Calculated properties

crystal, system, method, "dTS(Hf–Cl), reacting atoms [Å]", "dTS(Hf–Ru), reacting atoms [Å]", "dTS(Cl–Ru), reacting atoms [Å]"
bare Ru(0001), "reaction HfCpCl3 → Hf(C5H5)Cl2* + Cl* (HfCpCl3 = trichloro(cyclopentadienyl)hafnium) at a full inhibitor layer of bis(dimethylamino)dimethylsilane (bound by SiMe2(NMe2)2 → SiC6H17N2* + ½ H2; 1.9 per nm²), less one molecule per cell,, 1.57 nm² cell", r²SCAN+rVV10, 2.90, 2.95, 2.41